- transition state for the gas-phase protolysis reaction Mo(CH₃O)₂Cl₃ + CH₃OH → Mo(CH₃O)₃Cl₂ + HCl, S = 1/2 pathway: ωB97X-D3(BJ) H-Cl distance (forming bond) 1.35 Å, H-Cl Mayer bond order (forming bond) 0.80
- encounter complex in the gas-phase protolytic reaction of Ti(OH)₃Cl with H₂O yielding Ti(OH)₄ and HCl, singlet state: ωB97X-D3(BJ) H-Cl distance (bond that the reaction forms) 2.59 Å, H-Cl Mayer bond order (bond that the reaction forms) 0.03
- transition structure for gas-phase silyl-group transfer between WO₂Cl₂ and SiH₂Cl₂ to form WO₂(SiHCl₂)Cl and HCl, via the spin-singlet route: ωB97X-D3(BJ) H-Cl distance (forming bond) 1.42 Å, H-Cl Mayer bond order (forming bond) 0.59
- reactant complex (RC) of ZnCl₂ + (CH₃)₂NNH₂ → Zn(CH₃N(CH₃)NH)Cl + HCl, a gas-phase protolysis, singlet state: ωB97X-D3(BJ) H-Cl distance (bond that the reaction forms) 2.58 Å, H-Cl Mayer bond order (bond that the reaction forms) 0.05
- complex between the products TiH₂Cl₂ and HCl of the gas-phase TiHCl₃ + H₂ protolysis, singlet state: ωB97X-D3(BJ) H-Cl distance (bond that the reaction forms) 1.29 Å, H-Cl Mayer bond order (bond that the reaction forms) 0.94
- reactant-side complex in the gas-phase protolytic ligand exchange RhCl₃ + (CH₃)₂NNH₂ → Rh(CH₃N(CH₃)NH)Cl₂ + HCl, singlet state: ωB97X-D3(BJ) H-Cl distance (bond that the reaction forms) 2.91 Å, H-Cl Mayer bond order (bond that the reaction forms) 0.02
- transition state for the gas-phase protolysis reaction Ti(CH₃)(NH₂)Cl₂ + NH₃ → Ti(CH₃)(NH₂)₂Cl + HCl, via the spin-singlet route: ωB97X-D3(BJ) H-Cl distance (forming bond) 1.48 Å, H-Cl Mayer bond order (forming bond) 0.66
- encounter complex in the gas-phase protolytic reaction of ScCl₃ with HBr yielding ScBrCl₂ and HCl, singlet state: ωB97X-D3(BJ) H-Cl distance (bond that the reaction forms) 2.91 Å, H-Cl Mayer bond order (bond that the reaction forms) 0.00